Computed values

formula & space group & case & functional & remark & result \\
\hline
Ba$_{3}$Pd$_{2}$Cu$_{2}$ & C2/m & (010) surface, thickness t = 8.7 Å & HISS & doubtful: it includes the strain energy of another functional's geometry & surface energy 0.6 J/m2 \\
Sc$_{2}$AuGa$_{3}$ & P3m1 & neutral antisite scandium on the gold sublattice, 36-atom cell, chemical potentials of the pure elements & PET-OMAD-S (machine-learned potential) & - & E$_{form}$ 2.2 eV \\
Ti2V4W3 & P-3m1 & (10-11) surface, 10.2 Å film & HSEsol & - & magnetic moment 0.8 μB/atom \\
Sr2HgP2 & Cmc21 & neutral Sr vacancy (9-fold site), 30-atom cell, from the pure elements & r2SCAN+D4+SOC & doubtful: it includes the strain energy of another functional's geometry & E$_{form}$ 4.8 eV \\
Mg$_{2}$FeRh$_{4}$Ge & P4/mmm & neutral antisite rhodium on the magnesium sublattice (site 2 of 2), 32-atom cell, chemical potentials of the pure elements & r2SCAN+rVV10 & - & E$_{form}$ 2.0 eV \\
La$_{6}$As$_{2}$SbBi$_{3}$ & C2/m & - & DFT-HSE06 & doubtful: it includes the strain energy of another functional's geometry & heat of formation -1.5 eV/atom \\
ordered Zr$_{0.5}$Ti$_{0.5}$Ta$_{6}$W & Fm-3 & - & EAM (force field) & - & v$_{t}$ (polycrystal) 1.911 km s⁻¹; Debye temperature from elastic constants 241.3 K \\
yttrium zirconate & C2/m & - & DD-RSH-CAM & - & calculated largest energy gap near the Fermi level 7.615 eV; calculated HOMO-LUMO energy gap ΔE$_{HL}$ 7.615 eV \\
CrTiZrN$_{3}$ & I4mm & substitutional boron impurity at the nitrogen site (next to 4 Cr, 1 Ti and 1 Zr), substituted fraction x = 1/15 & DFT-PBEsol & - & substitution energy E$_{sub}$ 1.7 eV \\
TiNbAu & P4/nmm & neutral Au-on-Ti antisite, 24-atom cell, from the pure elements & DFT-HSE06 & doubtful: it includes the strain energy of another functional's geometry & E$_{form}$ 1.0 eV \\
Ti$_{4}$FeZn & P4/mmm & - & DFT-PBEsol & - & B$_{0}$ 140 GPa \\
Pb$_{4}$CdS$_{5}$ & I4/m & (001) surface, thickness t = 8.8 Å & HISS & - & calculated energy gap 2.0 eV \\
Nb$_{2}$Au & I4/mcm & - & DFT-r2SCAN & - & unit-cell edge length a 6.492 Å; lattice constant c 5.222 Å; density 11.55 g cm⁻³; mean nearest-neighbor separation 2.649 Å; mean Nb–neighbor distance (5 nearest neighbors) 2.782 Å \\
V2IrC & P63/mmc & (11-20) surface, 7.1 Å film & r2SCAN+SOC & - & DOS near E$_{F}$ (about ±0.2 eV) 0.739 states/eV per atom \\
Ba$_{3}$NiSb$_{2}$O$_{9}$ & P-3m1 & neutral missing oxygen atom (next to 1 Ni and 1 Sb), 30-atom cell, chemical potentials of the pure elements & DFT-HSE06 & doubtful: it includes the strain energy of another functional's geometry & E$_{form}$ 3.1 eV \\
Sc$_{2}$C$_{3}$N$_{6}$ & C2/m & - & DFT-PBEsol & - & B$_{0}$ 125 GPa \\